Computed values

- Sm2MnFeO6 (P21/c): r²SCAN crystallographic density Dx 7.23 g/cm^3, ΔE vs. competing phases 4 meV per atom
- CsC3N3Se3 (C2/c): r2SCAN+rVV10 crystallographic density Dx 3.29 g/cm^3, ΔE vs. competing phases 399 meV per atom, cohesive energy per atom 4.52 eV per atom